Calculated properties

When a surface Hf atom (bonded to 3 O and 4 F, and to F of the adsorbate; 2.2 Å below the adsorbate-free surface's top heavy atom) beside intact adsorbed WF6 on F-terminated m-HfO2(-111) (18.3 F nm⁻²) (coverage 0.76 per nm²) is calculated with PBEsol ΔSCF on r2SCAN+rVV10 geometries (remark: its lab check passed, but had no case like this; the surface is metastable, as it has a lower form; a bond of the surface opens; less sure for a transition metal in a compound), the core-level Hf 4f7/2 binding-energy shift (relative to the substrate's own line) is 1.04 eV.